Simulation summary

Q: What does DFT (PBEsol) give for Ru$_{8}$GeSi$_{7}$ (R3) (remark: doubtful: the gap is so narrow that the bands may be inverted)?
A: The directional harmonic mean hole mass ⟨1/m$_{h}$*⟩⁻¹ is 1.510 m_e.